Computed values

Q: What does DFT (LDA) give for TiO2 in the rutile structure with Zr occupying 1 of the Ti sites in 8 formula units (pseudomorphic (110) layer on SnO2, Cm symmetry) (remark: not checked against measurements; functionals give different space groups; for one orientation of the dopants)?
A: The energy of the strained cell relative to the stress-free cell is 225.1 meV per formula unit, the in-plane stress (σxx + σyy)/2 (tensile positive) is 15.4 GPa, the imposed in-plane lattice strain via the basal cell edge (+ = tensile) is 2.95 % and the in-plane lattice-mismatch strain via c (negative if compressive) is 7.83 %.

Task: estimate the DFT (r2SCAN) result for an O atom (bonded to 2 In and 1 Ga; 3.24 Å from the defect) at an O vacancy (charge +2; the missing O was bonded to 3 In; nearest metals In at 2.3 Å, In at 2.5 Å, In at 2.6 Å, In at 2.6 Å and Ga at 3.5 Å) in a-InGaO (In:Ga = 3:1) (remark: not checked against measurements; a learned potential made the glass; without the cell's charged background, about 0.2 eV higher per unit of positive charge; with the core hole its sign may differ).
Answer: ΔEB(O 1s, initial state) with respect to the pristine-film O average -0.06 eV and initial-state oxygen 1s core-electron binding energy minus that of the same atom without the defect 0.29 eV